Calculated properties

With HSE, we obtain for Sr2MnMgO2Se2 (space group Cm) a net magnetic moment μ of 0.0 μB/atom.
With MEAM (force field), we obtain for MnCoNi4 (space group Pmm2) (remark: without LO-TO splitting) a highest Γ-point phonon frequency of 310 1/cm.
Calculations on rhombohedral Bi2Se3 (space group R-3m) (-1.5% uniaxial strain along [0001]) with r²SCAN+D3(BJ) yield a frequency of the lowest Γ-point optical mode (negative values denote imaginary frequencies) of 40.91 1/cm.
Calculations on BaSrTe2 (space group R-3m) with HSE yield a computed band gap E_g of 2.4 eV.
With HSE12, we obtain for HfPtNiSi2 (space group I-4m2) a frequency of the lowest Γ-point optical mode (negative values denote imaginary frequencies) of -30.28 1/cm.
With GGA-PBEsol, we obtain for Pb7ZnTe8 (space group Pmmm) a computed direct gap E_g,dir of 0.534 eV.
With DFT-LDA, we obtain for Mg2Zn2SSe3 (space group P3m1) (+1% uniaxial strain along [11-20]) a computed direct gap E_g,dir of 1.340 eV.
Calculations on In5N2PAs2 (space group R3m) with r²SCAN-L yield an average volume per atom of 23 Å³/atom.